Computed values

bare (110) face of tungsten, reaction Ta(NMe2)5 → Ta(NMe2)4* + NMe2* (Ta(NMe2)5 = pentakis(dimethylamido)tantalum) at a full inhibitor layer of acetylacetone (enol) (bound by Hacac → C5H7O2* + ½ H2; 2.7 per nm²), less one molecule per cell,, 1.48 nm² surface unit cell by r2SCAN+rVV10 => Bader charge of the reacting W atom at the transition state 0.24 e, Bader charge of the reacting Ta atom at the transition state 2.53 e, Bader charge of the reacting N atom at the transition state -1.14 e